Simulation summary

Q: What does DFT-r2SCAN give for argon trapped by the cobalt vacancy in CoSi2 (cobalt disilicide) in No. 225 (nearest neighbors of Ar: 8 Si)?
A: The nearest Ar–Si separation is 2.74 Å and the Ar offset from the closest perfect-lattice Co position (a vacancy) is 0.00 Å.